The reaction O-H* + HfI4 → O-HfI3* + HI at a full inhibitor layer of (dimethylamino)trimethylsilane (bound by SiMe3(NMe2) + H* → SiC3H9* + C2H7N; 2.8 per nm²), less one molecule per cell, on amorphous SiO2 with 4.1 OH per nm² (1.45 nm² cell, gas at 10 Pa) was studied in transition-state theory on r²SCAN+rVV10 (remark: not checked against measurements; one patch of a glass that a learned potential made; the slab has a lower form; with estimated vibrations), where its log10 of the net rate per site in s⁻¹ at 150 °C, for this reaction in the absence of competing ones equals -0.3, its log10 of the net rate per site in s⁻¹ at 250 °C, for this reaction in the absence of competing ones equals -0.5 and its log10 of the net rate per site in s⁻¹ at 350 °C, for this reaction in the absence of competing ones equals -0.6.
Within r²SCAN with semicore states, an O atom (bonded to 2 Ga and 1 Zn at 1.86 to 1.97 Å) in low-density amorphous InGaZnO4 (5.24 g/cm³) (defect-free, quenched sample 1) (remark: such values missed their lab check; a learned potential made the glass) is found to have a C_Q(¹⁷O) of 5.26 MHz.
V_{Al}–Zr_{Al} in wurtzite AlN (No. 186) (in its lowest form at each charge) was studied in DD-r²SCAN (remark: not checked against measurements), where its relaxation volume in charge state 0 equals 10.3 Å^3, its formation energy sensitivity to equibiaxial tensile strain in the (001) plane for the defect with charge 0, ∂E_form/∂ε equals -380 meV/%, its rate of change of the formation energy with uniaxial-stress tensile strain along [100], q = 0, lowest value over orientations equals -139 meV/% and its strain derivative of the defect formation energy for uniaxial stress along [100] (tensile strain positive), charge state 0, maximum over defect orientations equals -134 meV/%.
C_{Si}–Au_{Si} in Si-I (charge +1, Cs but nearly C3v symmetry) was studied in HSE06 at r²SCAN's lattice, where its average C–Si bond length (3 bonds of the defect C, 64-site supercell, single k-point) equals 1.959 Å.